Computed values

formula; functional; remark; rate per path of hopping in the easiest direction (25 °C) [s⁻¹]; rate per path of hopping in the easiest direction (100 °C) [s⁻¹]; rate per path of hopping in the easiest direction (250 °C) [s⁻¹]; rate per path of hopping in the easiest direction (400 °C) [s⁻¹]
Ru/Ir(111) (single Ru adatom, 0.25 ML S); transition-state theory on PBEsol; "not checked against measurements; functionals disagree on its spin; the added element's arrangement is assumed; the prefactor is assumed, and may be tenfold off"; 55; 11000; 5.5e+06; 1.8e+08